Relaxed structures from a DFT study of H at the coincidence interface of Ru(0001) with O-terminated α-quartz SiO2(0001)

They can include metastable forms and reference structures, such as a clean host or a free molecule. Learned potentials proposed many of the starting structures, and made any amorphous part.

A periodic cell (HO48Ru91Si20), relaxed in r2SCAN with the first 25 atoms held:
160
Lattice="9.4652 2.342 0 -6.7608 7.0261 0 0.3336 -0.0335 25.4261" pbc="T T T"
Si 2.09 1.326 21.896
Si 6.592 3.058 21.914
Si 3.557 6.033 21.892
Si -1.089 5.077 21.99
O 6.552 4.449 22.728
O 3.452 4.636 22.679
O 1.813 2.608 22.83
O -4.709 7.048 22.891
O 6.249 1.89 23.028
O -1.665 6.231 23.013
O 3.222 7.204 22.991
O -0.812 3.856 23.058
Ru -3.401 7.061 24.588
Ru -0.599 7.055 24.646
Ru 7.449 2.318 24.739
Ru -0.624 2.4 24.715
Ru 2.076 2.408 24.726
Ru 4.856 2.367 24.683
Ru -1.95 4.682 24.677
Ru 0.694 4.678 24.705
Ru 3.458 4.68 24.659
Ru 6.185 4.686 24.655
Ru 2.101 7.044 24.679
Ru -5.979 7.071 24.673
Ru 4.692 7.06 24.674
Ru 1.764 0.836 1.289
Ru -2.318 3.182 1.301
Ru 0.402 3.18 1.324
Ru 3.116 3.184 1.305
Ru 5.807 3.207 1.316
Ru 8.523 3.18 1.296
Ru -3.661 5.543 1.263
Ru -0.96 5.546 1.286
Ru 1.752 5.523 1.279
Ru 4.462 5.529 1.278
Ru -2.3 7.863 1.276
Ru 0.4 7.867 1.328
Ru 3.087 7.875 1.31
Ru -0.954 2.413 3.445
Ru 1.764 2.413 3.431
Ru 4.454 2.412 3.427
Ru 7.169 2.422 3.443
Ru -2.315 4.76 3.416
Ru 0.408 4.761 3.426
Ru 3.108 4.758 3.44
Ru 5.799 4.765 3.434
Ru -6.357 7.105 3.437
Ru -3.648 7.096 3.429
Ru -0.954 7.099 3.434
Ru 1.753 7.09 3.434
Ru 4.462 7.096 3.426
Ru 1.763 0.856 5.573
Ru -2.303 3.205 5.568
Ru 0.407 3.203 5.572
Ru 3.111 3.202 5.573
Ru 5.811 3.202 5.584
Ru 8.521 3.199 5.566
Ru -3.655 5.547 5.573
Ru -0.949 5.543 5.574
Ru 1.756 5.541 5.577
Ru 4.461 5.549 5.571
Ru -2.301 7.883 5.567
Ru 0.402 7.884 5.567
Ru 3.111 7.884 5.586
Ru 0.422 0.091 7.71
Ru -0.945 2.428 7.704
Ru 1.758 2.417 7.704
Ru 4.471 2.421 7.707
Ru 7.16 2.43 7.702
Ru -2.289 4.77 7.705
Ru 0.394 4.766 7.709
Ru 3.12 4.775 7.714
Ru 5.809 4.763 7.707
Ru -3.64 7.11 7.723
Ru -0.957 7.109 7.713
Ru 1.749 7.115 7.703
Ru 4.471 7.102 7.719
Ru -2.303 3.198 9.824
Ru 0.401 3.179 9.828
Ru 3.114 3.213 9.818
Ru 8.517 3.212 9.816
Ru 1.762 5.549 9.815
Ru 0.38 7.888 9.836
Ru 3.105 7.876 9.804
Ru 1.805 0.842 9.875
Ru 5.828 3.195 9.858
Ru 4.463 5.528 9.866
Ru -3.64 5.566 9.857
Ru -0.96 5.583 9.876
Ru -2.298 7.879 9.873
Ru 0.354 0.042 11.811
Ru 4.415 2.478 11.837
Ru 0.441 4.724 11.814
Ru 1.685 7.117 11.831
Ru -0.93 2.419 11.869
Ru 1.796 2.446 11.866
Ru 7.248 2.454 11.889
Ru -2.308 4.677 11.875
Ru 2.985 4.74 11.918
Ru 5.88 4.793 11.944
Ru 4.437 7.189 11.87
Ru -3.645 6.994 12.124
Ru -0.892 7.089 12.08
H 4.268 5.584 12.751
O 8.839 2.178 13.563
O -2.978 3.697 13.607
O 1.554 4.587 13.595
O 0.5 6.962 13.628
O 3.541 2.763 13.66
O -4.581 5.758 13.71
O -2.211 7.44 13.66
O -0.789 2.413 13.819
Si -0.396 1.068 14.613
Si 4.355 1.755 14.628
Si -3.801 4.65 14.643
Si 0.977 5.738 14.606
O 1.122 1.25 15.132
O 5.741 2.465 15.089
O -0.182 5.092 15.509
O 4.668 6.062 15.508
O 2.099 6.368 15.568
O -2.777 5.354 15.662
O 8.196 3.006 15.906
O 3.562 1.372 15.977
Si 6.724 2.568 16.377
Si 2.023 1.244 16.463
Si -1.449 4.952 16.488
Si 3.375 5.966 16.463
O -1.562 3.443 17.049
O 3.19 4.464 17.016
O -0.032 8.142 17.07
O -4.931 6.886 17.236
O 1.639 2.447 17.475
O 6.324 3.69 17.478
O -1.329 5.955 17.741
O 3.475 6.927 17.746
Si 2.357 3.71 18.181
Si 7.193 4.871 18.183
Si -0.728 7.344 18.285
Si -5.516 5.97 18.415
O 4.834 1.167 18.927
O 1.249 4.671 18.871
O 6.125 5.741 19.013
O 2.658 8.969 19.12
O -1.135 1.972 19.187
O 3.343 3.262 19.362
O 0.394 7.072 19.41
O -4.326 5.755 19.492
Si 1.164 5.804 20.031
Si -0.417 0.838 20.087
Si 4.32 2.196 20.051
Si -3.55 4.507 20.161
O 2.631 6.185 20.57
O 0.967 1.353 20.729
O 5.549 3.011 20.692
O -2.106 4.903 20.764
O 3.546 1.371 21.197
O 8.058 2.744 21.289
O 0.355 5.349 21.35
O 5.058 6.295 21.387

A periodic cell (HO48Ru91Si20), relaxed in r2SCAN with the first 25 atoms held:
160
Lattice="9.4652 2.342 0 -6.7608 7.0261 0 0.3336 -0.0335 25.4261" pbc="T T T"
Si 2.09 1.326 21.896
Si 6.592 3.058 21.914
Si 3.557 6.033 21.892
Si -1.089 5.077 21.99
O 6.552 4.449 22.728
O 3.452 4.636 22.679
O 1.813 2.608 22.83
O -4.709 7.048 22.891
O 6.249 1.89 23.028
O -1.665 6.231 23.013
O 3.222 7.204 22.991
O -0.812 3.856 23.058
Ru -3.401 7.061 24.588
Ru -0.599 7.055 24.646
Ru 7.449 2.318 24.739
Ru -0.624 2.4 24.715
Ru 2.076 2.408 24.726
Ru 4.856 2.367 24.683
Ru -1.95 4.682 24.677
Ru 0.694 4.678 24.705
Ru 3.458 4.68 24.659
Ru 6.185 4.686 24.655
Ru 2.101 7.044 24.679
Ru -5.979 7.071 24.673
Ru 4.692 7.06 24.674
Ru 1.767 0.841 1.289
Ru -2.314 3.186 1.3
Ru 0.406 3.185 1.323
Ru 3.12 3.189 1.303
Ru 5.813 3.211 1.315
Ru 8.528 3.184 1.295
Ru -3.657 5.546 1.263
Ru -0.956 5.549 1.284
Ru 1.756 5.527 1.277
Ru 4.466 5.533 1.278
Ru -2.295 7.867 1.275
Ru 0.404 7.871 1.325
Ru 3.092 7.88 1.308
Ru 0.412 0.09 3.437
Ru -0.945 2.423 3.445
Ru 1.773 2.423 3.429
Ru 4.464 2.422 3.426
Ru 7.179 2.433 3.44
Ru -2.305 4.77 3.415
Ru 0.418 4.771 3.422
Ru 3.117 4.768 3.434
Ru 5.809 4.776 3.432
Ru -3.638 7.108 3.421
Ru -0.944 7.11 3.436
Ru 1.761 7.099 3.431
Ru 4.472 7.107 3.424
Ru 1.779 0.875 5.569
Ru -2.287 3.221 5.564
Ru 0.421 3.22 5.571
Ru 3.125 3.221 5.563
Ru 5.828 3.22 5.585
Ru 8.537 3.217 5.565
Ru -3.637 5.563 5.57
Ru -0.936 5.559 5.568
Ru 1.77 5.559 5.574
Ru 4.475 5.566 5.565
Ru -2.285 7.899 5.565
Ru 0.416 7.9 5.564
Ru 3.125 7.899 5.573
Ru 0.442 0.109 7.704
Ru 1.779 2.445 7.694
Ru -0.924 2.454 7.706
Ru 4.491 2.454 7.7
Ru 7.183 2.45 7.688
Ru -2.272 4.795 7.712
Ru 0.413 4.793 7.702
Ru 3.137 4.803 7.71
Ru 5.829 4.793 7.702
Ru -3.622 7.131 7.708
Ru -0.93 7.133 7.718
Ru 1.771 7.139 7.701
Ru 4.485 7.128 7.707
Ru 1.816 0.886 9.85
Ru -2.28 3.23 9.83
Ru 0.44 3.216 9.83
Ru 5.858 3.23 9.845
Ru 8.549 3.235 9.807
Ru 3.138 3.252 9.816
Ru 1.78 5.582 9.823
Ru 0.409 7.92 9.829
Ru 3.139 7.908 9.818
Ru -3.627 5.579 9.851
Ru -0.937 5.603 9.89
Ru 4.483 5.572 9.861
Ru -2.257 7.921 9.85
Ru 0.388 0.094 11.815
Ru -0.892 2.45 11.844
Ru 4.45 2.527 11.836
Ru 0.48 4.748 11.832
Ru 1.715 7.156 11.839
Ru 1.859 2.459 11.876
Ru 7.269 2.485 11.875
Ru -2.307 4.72 11.887
Ru 3.054 4.816 11.896
Ru 5.865 4.843 11.891
Ru -3.531 7.131 11.897
Ru 4.465 7.199 11.883
Ru -0.914 7.134 12.134
O 8.797 2.246 13.539
O 3.439 2.612 13.629
O 1.576 4.635 13.615
O 0.514 7.01 13.649
O -3.047 3.508 13.702
O -2.255 7.285 13.725
O -4.914 5.337 13.84
O -0.917 2.449 13.985
H -1.856 2.877 14.092
Si 4.264 1.626 14.624
Si 0.95 5.763 14.621
Si -0.472 1.024 14.683
Si -3.959 4.414 14.737
O 5.608 2.421 15.108
O 1.029 1.268 15.179
O -0.27 5.114 15.463
O 2.065 6.342 15.629
O -2.897 5.2 15.671
O 4.653 5.769 15.692
O 8.089 2.916 15.919
O 3.473 1.26 15.988
Si 6.603 2.502 16.384
Si 1.949 1.117 16.497
Si -1.521 4.893 16.46
Si 3.287 5.817 16.543
O -1.569 3.363 17.006
O 2.964 4.318 17.023
O -0.134 8.067 17.046
O -5.07 6.7 17.139
O 6.266 3.636 17.494
O 1.593 2.228 17.622
O -1.41 5.877 17.729
O 3.42 6.76 17.843
Si 7.186 4.805 18.165
Si 2.265 3.554 18.256
Si -0.768 7.247 18.278
Si 3.906 8.188 18.414
O 1.176 4.495 18.996
O 6.161 5.693 19.025
O -1.925 8.1 18.983
O -1.125 1.888 19.136
O 2.663 8.887 19.162
O 0.417 6.962 19.327
O 3.365 3.201 19.361
O -4.305 5.708 19.431
Si 1.164 5.734 20.046
Si -0.405 0.793 20.083
Si 4.338 2.148 20.07
Si -3.532 4.481 20.147
O 2.632 6.139 20.562
O 0.977 1.336 20.716
O 5.563 2.988 20.682
O -2.092 4.894 20.753
O 3.559 1.354 21.23
O 8.064 2.745 21.296
O 0.359 5.395 21.397
O 5.056 6.305 21.376

A slab (HO48Ru91Si20), relaxed in r2SCAN with the first 25 atoms held:
160
Lattice="9.4652 2.342 0 -6.7608 7.0261 0 0 0 37.14" pbc="T T F"
Si 2.09 1.326 15.209
Si 6.592 3.058 15.228
Si 3.557 6.033 15.206
Si -1.089 5.077 15.303
O 6.552 4.449 16.041
O 3.452 4.636 15.992
O 1.813 2.608 16.143
O -4.709 7.048 16.205
O 6.249 1.89 16.342
O -1.665 6.231 16.326
O 3.222 7.204 16.305
O -0.812 3.856 16.372
Ru -3.401 7.061 17.901
Ru -0.624 2.4 18.028
Ru 2.076 2.408 18.04
Ru 4.856 2.367 17.996
Ru -1.95 4.682 17.99
Ru 0.694 4.678 18.018
Ru 3.458 4.68 17.973
Ru 6.185 4.686 17.969
Ru 2.101 7.044 17.993
Ru -5.979 7.071 17.987
Ru -0.599 7.055 17.959
Ru 4.692 7.06 17.988
Ru 7.449 2.318 18.052
O -1.027 1.628 6.494
O 3.567 2.668 6.602
O -4.174 4.887 6.57
O 0.579 6.06 6.557
O -0.004 7.232 7.498
O -1.489 2.719 7.587
O 3.101 3.803 7.646
O -4.783 6.005 7.562
Si -0.61 1.428 8.044
Si 4.046 2.577 8.146
Si 0.9 6.045 8.142
Si -3.844 4.815 8.15
O 0.889 1.578 8.555
O 5.558 2.835 8.574
O -2.418 5.2 8.75
O 2.344 6.384 8.73
O 8.151 2.682 8.996
O 4.934 6.062 9.122
O 3.422 1.506 9.179
O 0.187 5.009 9.153
Si 6.695 2.539 9.674
Si 1.921 1.338 9.765
Si -1.274 4.869 9.83
Si 3.468 5.97 9.804
O -0.183 8.071 10.274
O -1.435 3.367 10.4
O 3.211 4.479 10.377
O -4.974 6.908 10.442
O 1.648 2.445 10.916
O 6.556 3.59 10.899
O -1.412 5.907 11.069
O 3.397 6.968 11.07
Si 2.36 3.743 11.549
Si -2.2 2.537 11.561
Si -0.808 7.319 11.563
Si -5.544 6.022 11.675
O 1.245 4.709 12.206
O -1.982 8.204 12.213
O 6.136 5.783 12.269
O 2.642 9.064 12.369
O -1.115 2.093 12.667
O 3.358 3.321 12.733
O -4.345 5.785 12.748
O 0.353 7.098 12.669
Si 1.144 5.862 13.34
Si -0.417 0.859 13.432
Si 4.316 2.204 13.368
Si -3.562 4.538 13.433
O 2.6 6.241 13.905
O 0.984 1.334 14.049
O 5.572 2.991 13.991
O -2.129 4.923 14.083
O 3.552 1.375 14.518
O 8.068 2.717 14.623
O 5.039 6.295 14.645
O 0.337 5.393 14.656
Ru -0.61 0.802 20.036
Ru 2.095 0.801 20.029
Ru -1.986 3.145 20.041
Ru 3.448 3.147 20.046
Ru -3.328 5.505 20.004
Ru -0.628 5.506 20.025
Ru 2.084 5.487 20.018
Ru 4.794 5.492 20.018
Ru -1.967 7.825 20.02
Ru 3.419 7.838 20.049
Ru 0.734 3.143 20.063
Ru 6.14 3.169 20.056
Ru 0.732 7.831 20.069
Ru -0.625 2.37 22.184
Ru 2.091 2.371 22.173
Ru 4.784 2.371 22.169
Ru 7.498 2.382 22.186
Ru -1.985 4.718 22.157
Ru 0.738 4.718 22.168
Ru 3.438 4.716 22.175
Ru 6.128 4.725 22.175
Ru 2.083 7.047 22.172
Ru -6.029 7.063 22.178
Ru -3.321 7.057 22.165
Ru -0.624 7.057 22.17
Ru 4.79 7.054 22.166
Ru -0.619 0.813 24.319
Ru 2.086 0.81 24.322
Ru -1.973 3.155 24.319
Ru 0.73 3.155 24.321
Ru 3.437 3.157 24.319
Ru 6.137 3.155 24.324
Ru -3.328 5.497 24.316
Ru -0.623 5.494 24.311
Ru 2.085 5.495 24.32
Ru 4.786 5.499 24.322
Ru -1.974 7.837 24.318
Ru 0.731 7.838 24.317
Ru 3.437 7.835 24.323
Ru -1.973 4.717 26.448
Ru -0.621 7.057 26.447
Ru 2.084 7.058 26.449
Ru -0.623 2.375 26.455
Ru 2.085 2.376 26.453
Ru 4.788 2.374 26.451
Ru 7.49 2.373 26.456
Ru 0.73 4.718 26.45
Ru 3.435 4.716 26.462
Ru 6.14 4.717 26.457
Ru -6.028 7.057 26.454
Ru -3.324 7.057 26.452
Ru 4.787 7.06 26.459
Ru -0.62 0.813 28.583
Ru 2.083 0.815 28.584
Ru -1.972 3.158 28.586
Ru 0.731 3.154 28.584
Ru 3.436 3.152 28.587
Ru 6.14 3.153 28.587
Ru -3.322 5.499 28.587
Ru -0.623 5.497 28.589
Ru 2.08 5.499 28.586
Ru 4.788 5.497 28.591
Ru -1.971 7.84 28.59
Ru 0.732 7.837 28.589
Ru 3.433 7.839 28.588
Ru -0.628 2.376 30.63
Ru 2.085 2.382 30.631
Ru 4.791 2.363 30.634
Ru 7.491 2.385 30.632
Ru -1.963 4.729 30.634
Ru 0.739 4.711 30.632
Ru -6.028 7.056 30.631
Ru -3.332 7.054 30.631
Ru -0.623 7.061 30.636
Ru 2.072 7.064 30.633
Ru 3.412 4.705 30.665
Ru 6.162 4.703 30.663
Ru 4.787 7.086 30.664
H 4.782 5.499 31.69

A slab (HO48Ru91Si20), relaxed in r2SCAN with the first 25 atoms held:
160
Lattice="9.4652 2.342 0 -6.7608 7.0261 0 0 0 37.14" pbc="T T F"
Si 2.09 1.326 15.209
Si 6.592 3.058 15.228
Si 3.557 6.033 15.206
Si -1.089 5.077 15.303
O 6.552 4.449 16.041
O 3.452 4.636 15.992
O 1.813 2.608 16.143
O -4.709 7.048 16.205
O 6.249 1.89 16.342
O -1.665 6.231 16.326
O 3.222 7.204 16.305
O -0.812 3.856 16.372
Ru -3.401 7.061 17.901
Ru -0.624 2.4 18.028
Ru 2.076 2.408 18.04
Ru 4.856 2.367 17.996
Ru -1.95 4.682 17.99
Ru 0.694 4.678 18.018
Ru 3.458 4.68 17.973
Ru 6.185 4.686 17.969
Ru 2.101 7.044 17.993
Ru -5.979 7.071 17.987
Ru -0.599 7.055 17.959
Ru 4.692 7.06 17.988
Ru 7.449 2.318 18.052
O -1.027 1.637 6.492
O 3.564 2.669 6.598
O -4.173 4.886 6.566
O 0.579 6.059 6.554
O -0.001 7.233 7.494
O -1.493 2.725 7.587
O 3.098 3.804 7.642
O -4.783 6.004 7.557
Si -0.614 1.433 8.043
Si 4.042 2.577 8.142
Si -3.843 4.815 8.146
Si 0.901 6.046 8.139
O 0.885 1.583 8.555
O 5.554 2.834 8.57
O -2.418 5.201 8.746
O 2.345 6.384 8.726
O 8.147 2.683 8.989
O 4.934 6.062 9.118
O 3.418 1.506 9.174
O 0.187 5.011 9.151
Si 6.693 2.54 9.669
Si 1.919 1.34 9.763
Si -1.274 4.871 9.828
Si 3.469 5.969 9.801
O -0.183 8.073 10.272
O -1.436 3.369 10.399
O 3.211 4.478 10.374
O -4.978 6.909 10.44
O 1.65 2.446 10.916
O 6.554 3.593 10.893
O -1.414 5.91 11.066
O 3.399 6.967 11.068
Si 2.361 3.745 11.548
Si -2.2 2.537 11.559
Si -0.809 7.321 11.561
Si -5.543 6.021 11.673
O 4.779 1.182 12.211
O 1.246 4.712 12.203
O 6.138 5.78 12.271
O 2.643 9.06 12.371
O -1.113 2.089 12.661
O 3.358 3.324 12.733
O -4.342 5.784 12.744
O 0.351 7.098 12.669
Si 1.144 5.862 13.339
Si -0.416 0.858 13.431
Si 4.316 2.206 13.367
Si -3.561 4.538 13.432
O 2.599 6.241 13.905
O 0.983 1.334 14.049
O 5.572 2.991 13.991
O -2.129 4.923 14.083
O 3.551 1.375 14.517
O 8.067 2.718 14.622
O 5.039 6.296 14.644
O 0.337 5.392 14.655
Ru -0.61 0.801 20.036
Ru 2.095 0.801 20.028
Ru -1.985 3.145 20.041
Ru 3.448 3.147 20.046
Ru -3.328 5.505 20.004
Ru -0.628 5.506 20.025
Ru 2.085 5.487 20.018
Ru 4.795 5.492 20.019
Ru -1.966 7.826 20.02
Ru 3.42 7.839 20.049
Ru 0.734 3.143 20.063
Ru 6.14 3.17 20.056
Ru 0.733 7.831 20.069
Ru -0.623 2.371 22.184
Ru 2.093 2.372 22.173
Ru 4.785 2.37 22.17
Ru 7.5 2.381 22.185
Ru -1.982 4.718 22.159
Ru 0.74 4.719 22.169
Ru 3.44 4.716 22.176
Ru 6.13 4.726 22.175
Ru 2.084 7.048 22.173
Ru -6.026 7.063 22.18
Ru -3.319 7.057 22.166
Ru -0.622 7.058 22.17
Ru 4.791 7.056 22.167
Ru -0.615 0.813 24.319
Ru 2.089 0.809 24.326
Ru -1.969 3.157 24.319
Ru 0.734 3.155 24.321
Ru 3.438 3.156 24.318
Ru 6.141 3.154 24.323
Ru -3.325 5.499 24.319
Ru -0.621 5.495 24.312
Ru 2.087 5.496 24.32
Ru 4.789 5.501 24.318
Ru -1.972 7.836 24.32
Ru 0.734 7.838 24.318
Ru 3.44 7.838 24.325
Ru 0.733 4.717 26.45
Ru 6.145 4.719 26.447
Ru -0.617 7.057 26.448
Ru -0.618 2.376 26.453
Ru 2.088 2.374 26.457
Ru 4.791 2.376 26.45
Ru 7.495 2.372 26.453
Ru -1.97 4.718 26.454
Ru 3.439 4.717 26.454
Ru -6.026 7.06 26.461
Ru -3.32 7.059 26.459
Ru 2.087 7.061 26.455
Ru 4.79 7.059 26.459
Ru -0.623 0.815 28.581
Ru 2.087 0.815 28.598
Ru -1.968 3.155 28.59
Ru 0.736 3.155 28.588
Ru 3.44 3.158 28.589
Ru 6.144 3.157 28.593
Ru -3.32 5.498 28.599
Ru -0.618 5.499 28.587
Ru 2.087 5.498 28.585
Ru 4.794 5.491 28.58
Ru -1.963 7.843 28.583
Ru 0.732 7.839 28.589
Ru 3.44 7.839 28.599
Ru -0.614 2.377 30.634
Ru 2.089 2.393 30.637
Ru 4.791 2.38 30.635
Ru 7.494 2.373 30.636
Ru -1.954 4.713 30.636
Ru 0.736 4.715 30.633
Ru 3.437 4.722 30.635
Ru 6.147 4.718 30.636
Ru -0.619 7.059 30.634
Ru 2.078 7.055 30.635
Ru 4.79 7.049 30.659
Ru -6.038 7.064 30.659
Ru -3.312 7.067 30.656
H -4.672 6.278 31.718
